First-principles data

* 4H-silicon carbide, phosphorus–chlorine defect pair (P(Si)–Cl(C)), 4H polytype, charge +1, spin 1/2, on the hexagonal site of C and the hexagonal site of Si, about Cs symmetry, nucleus: Si with 4 C at 1.89 to 1.90 Å, 2.65 Å from the atom with the most spin: HSE06 (remark: the isotropic part lacks core polarization) principal ²⁹Si hyperfine value (smallest in size) 0.99 MHz, principal ²⁹Si hyperfine value (middle in size) 1.02 MHz, principal ²⁹Si hyperfine value (largest in size) -3.28 MHz